{"formula": "complex of Cl with a Si dangling bond (three Si neighbors) in the vicinity of the Si(001)/Al₂O₃ interface", "case": "0.6 Å into the Si from interface 2, the lower (001) face of Si against Al2O3", "xc": "HISS", "remark": "one site in one model; the site was built around H, so may be tight; a lower structure may be missing; not checked against measurements", "energy of the passivation reaction with respect to free Cl₂ molecules, for a Fermi level at the center of the Si bandgap (negative values exothermic) [eV]": -2.88, "energy of passivation by HCl with elimination of 1/2 H₂ (EF midway between the Si VBM and CBM, negative if exothermic) [eV]": -1.86}